Simulation summary

Formula & Symmetry & System & Theory & Remark & Result \\
\hline
ordered Ga0.8Al0.2As & Cm & - & PBEsol & doubtful: it relaxed to a cell whose proportions differ from the given one's by over 8% & E_form -0.33 eV/atom \\
ordered Si0.75Ge0.25 & P-4m2 & - & PW91 & doubtful: it includes the strain energy of another functional's geometry & mixing energy relative to Ge and Si in the Fd-3m structure 14.49 meV/atom \\
wurtzite InSb & - & (11-20) surface, 4.5 Å film & LDA & - & specific surface energy 0.43 J/m2 \\
Pd2Si & P31m & Bi substituting for Si (site 2 of 2), 1 in 9 & PBEsol & doubtful & substitutional energy 3.22 eV \\